formula, case, functional, remark, harmonic O-H stretch wavenumber [cm-1], O-H bond length [Å], Bader charge of H [e]
H interstitial in amorphous In-Ga-Zn-O (In:Ga:Zn = 1:4:1), "OH species in charge state +1, O–Ga bond length 1.84 Å, O–Zn bond length 2.05 Å, nonbonded H···O 1.96 Å to the next O", r²SCAN, a learned potential made the glass; this method's wavenumbers just missed their lab check, 3426, 0.981, 0.62
H interstitial in amorphous In-Ga-Zn-O (In:Ga:Zn = 10:1:1), "q = +1, H attached to an O that binds In at 2.12 Å, 2.27 Å and 2.31 Å, with the second-nearest O 1.64 Å from H", r²SCAN, a learned potential made the glass; this method's wavenumbers just missed their lab check, 2980, 1.002, 0.63
interstitial hydrogen in amorphous In2O3, "charge +1 (hydroxyl), O–In bond lengths 2.19 and 2.23 Å, H to next O 1.86 Å", r²SCAN, a learned potential made the glass; this method's wavenumbers just missed their lab check, 3323, 0.986, 0.61
hydrogen interstitial (H_i) in amorphous In-Ga oxide with In:Ga = 2:1, "q = -1, H attached to an O that binds In at 2.11 Å, 2.14 Å and 2.35 Å, with the second-nearest O 1.81 Å from H", r²SCAN, a learned potential made the glass; this method's wavenumbers just missed their lab check, 3518, 0.975, 0.59
hydrogen interstitial (H_i) in amorphous In-Ga oxide with In:Ga = 3:1, "q = +1, H attached to an O that binds In at 2.11 Å, 2.13 Å and 2.44 Å, with the second-nearest O 2.13 Å from H", r²SCAN, a learned potential made the glass; this method's wavenumbers just missed their lab check, 3519, 0.979, 0.62
interstitial hydrogen in amorphous Ga2O3, "charge +1 (hydroxyl), O–Ga bond lengths 1.85 and 1.93 Å, H to next O 1.52 Å", r²SCAN, a learned potential made the glass; this method's wavenumbers just missed their lab check, 2610, 1.021, 0.62
hydrogen interstitial (H_i) in amorphous Ga-Zn oxide with Ga:Zn = 2:1, "charge +1 (hydroxyl), O–Ga bond lengths 1.89 and 2.14 Å, H to next O 1.99 Å", r²SCAN, a learned potential made the glass; this method's wavenumbers just missed their lab check, 3502, 0.979, 0.60
H interstitial in amorphous In-Ga-Zn-O (In:Ga:Zn = 5:1:3), "q = +1, H attached to an O that binds In at 2.21 Å, 2.24 Å and 2.37 Å, with the second-nearest O 1.78 Å from H", r²SCAN, a learned potential made the glass; this method's wavenumbers just missed their lab check, 3198, 0.992, 0.61
hydrogen interstitial (H_i) in amorphous In-Ga oxide with In:Ga = 1:2, "charge +1 (hydroxyl), O–In bond lengths 2.10 and 2.19 Å, H to next O 1.82 Å", r²SCAN, a learned potential made the glass; this method's wavenumbers just missed their lab check, 3386, 0.982, 0.60
H interstitial in amorphous In-Sn-Zn-O (In:Sn:Zn = 3:1:2), "charge state +1, H forms a hydroxyl on an O with two In neighbours (2.15, 2.19 Å) and one Zn (2.37 Å), nearest other O 1.9 Å from H", r²SCAN, a learned potential made the glass; this method's wavenumbers just missed their lab check, 3294, 0.989, 0.63
hydrogen interstitial (H_i) in amorphous In-Zn oxide with In:Zn = 1:5, "q = -1, H attached to an O that binds Zn at 1.91 Å, 1.94 Å and 2.13 Å, with the second-nearest O 3.08 Å from H", r²SCAN, a learned potential made the glass; this method's wavenumbers just missed their lab check, 3010, 0.994, 0.50
H interstitial in amorphous In-Ga-Zn-O (In:Ga:Zn = 2:1:2), "charge state -1, H forms a hydroxyl on an O with two Zn neighbours (1.94, 2.03 Å) and one In (2.43 Å), nearest other O 2.07 Å from H", r²SCAN, a learned potential made the glass; this method's wavenumbers just missed their lab check, 3551, 0.973, 0.56